Calculated properties

At the HSE06 level, N on Si's site near the interface of SiO2 on Si0.75Ge0.25(001) strained to Si (8.1 Å into the Si0.75Ge0.25 from interface 1) (remark: one site in one model; this method missed its lab check) shows a defect transition level (+1/0) above E_V of Si₀.₇₅Ge₀.₂₅ of 0.14 eV and a defect transition level (0/-1) above E_V of Si₀.₇₅Ge₀.₂₅ of 0.52 eV.